SrZnP2 (#62); DFT-r2SCAN; real relative permittivity (n² − k²) at 633 nm 11; imaginary part of the relative permittivity at 633 nm 3.4
Zr2Te3 (#148); r2SCAN+rVV10; real relative permittivity (n² − k²) at 633 nm 4.0; imaginary part of the relative permittivity at 633 nm 11
La6CoIrSn2 (#12); DFT-r2SCAN; real relative permittivity (n² − k²) at 633 nm 6.8; imaginary part of the relative permittivity at 633 nm 18
Sr4CaSi3 (#140); DFT-r2SCAN; real relative permittivity (n² − k²) at 633 nm 15; imaginary part of the relative permittivity at 633 nm 11
Ti2Co6C (#225); DFT-r2SCAN; real relative permittivity (n² − k²) at 633 nm 16; imaginary part of the relative permittivity at 633 nm 46
Pd3Zn2In2 (#12); DFT-r2SCAN; real relative permittivity (n² − k²) at 633 nm -8.4; imaginary part of the relative permittivity at 633 nm 8.4
ScMgCo4 (F-43m); DFT-r2SCAN; real relative permittivity (n² − k²) at 633 nm -12; imaginary part of the relative permittivity at 633 nm 20
Ti4NiRh3 (#123); DFT-r2SCAN; real relative permittivity (n² − k²) at 633 nm 0.48; imaginary part of the relative permittivity at 633 nm 14
YRuIrGa2 (I-4m2); DFT-r2SCAN; real relative permittivity (n² − k²) at 633 nm 1.2; imaginary part of the relative permittivity at 633 nm 18
Pt5CuZn4 (#123); DFT-r2SCAN; real relative permittivity (n² − k²) at 633 nm -5.0; imaginary part of the relative permittivity at 633 nm 16
ScRh2Bi (#225); DFT-r2SCAN; real relative permittivity (n² − k²) at 633 nm 6.1; imaginary part of the relative permittivity at 633 nm 16
Ba2PdPaO6 (#123); DFT-r2SCAN; real relative permittivity (n² − k²) at 633 nm 2.0; imaginary part of the relative permittivity at 633 nm 0.90
La2Cu2Al3 (C2/m); DFT-r2SCAN; real relative permittivity (n² − k²) at 633 nm -0.63; imaginary part of the relative permittivity at 633 nm 24
La2InBi (#63); r2SCAN+rVV10; real relative permittivity (n² − k²) at 633 nm 7.2; imaginary part of the relative permittivity at 633 nm 15
Cu2MnAl Heusler alloy; DFT-r2SCAN; real relative permittivity (n² − k²) at 633 nm -8.7; imaginary part of the relative permittivity at 633 nm 6.6
WMo2 (#164); DFT-r2SCAN; real relative permittivity (n² − k²) at 633 nm 3.5; imaginary part of the relative permittivity at 633 nm 29
ScNi2Sn3 (#139); DFT-r2SCAN; real relative permittivity (n² − k²) at 633 nm -2.3; imaginary part of the relative permittivity at 633 nm 21
BaCa2YPd (#123); DFT-r2SCAN; real relative permittivity (n² − k²) at 633 nm -4.8; imaginary part of the relative permittivity at 633 nm 12
TaMoC (P3m1); DFT-r2SCAN; real relative permittivity (n² − k²) at 633 nm 1.5; imaginary part of the relative permittivity at 633 nm 23
Zr5Ti (#38); DFT-r2SCAN; real relative permittivity (n² − k²) at 633 nm -4.6; imaginary part of the relative permittivity at 633 nm 30
CrNiPd2 (#123); DFT-r2SCAN; real relative permittivity (n² − k²) at 633 nm -6.8; imaginary part of the relative permittivity at 633 nm 15
Au5SiSb (#123); DFT-r2SCAN; real relative permittivity (n² − k²) at 633 nm -7.7; imaginary part of the relative permittivity at 633 nm 33
Ag2F3 (R-3c); DFT-r2SCAN; real relative permittivity (n² − k²) at 633 nm 0.49; imaginary part of the relative permittivity at 633 nm 1.3
LaHfNbN3 (P21/m); DFT-r2SCAN; real relative permittivity (n² − k²) at 633 nm 6.2; imaginary part of the relative permittivity at 633 nm 10
BiZr4Te3 (Pmmn); r2SCAN+rVV10; real relative permittivity (n² − k²) at 633 nm 5.0; imaginary part of the relative permittivity at 633 nm 19
Zn2In2Ga3 (C2/m); DFT-r2SCAN; real relative permittivity (n² − k²) at 633 nm -47; imaginary part of the relative permittivity at 633 nm 25
ZrPd2Au6 (#12); DFT-r2SCAN; real relative permittivity (n² − k²) at 633 nm 2.5; imaginary part of the relative permittivity at 633 nm 21
Ti4FeCo3 (#123); DFT-r2SCAN; real relative permittivity (n² − k²) at 633 nm 14; imaginary part of the relative permittivity at 633 nm 21
Zr4SnC3 (P63/mmc); DFT-r2SCAN; real relative permittivity (n² − k²) at 633 nm 2.5; imaginary part of the relative permittivity at 633 nm 20
Ba2AgIn (#11); DFT-r2SCAN; real relative permittivity (n² − k²) at 633 nm -3.8; imaginary part of the relative permittivity at 633 nm 12
Cu3Zn2Al8 (Cmmm); DFT-r2SCAN; real relative permittivity (n² − k²) at 633 nm 6.6; imaginary part of the relative permittivity at 633 nm 44
Y3Ir2 (#164); DFT-r2SCAN; real relative permittivity (n² − k²) at 633 nm 7.9; imaginary part of the relative permittivity at 633 nm 20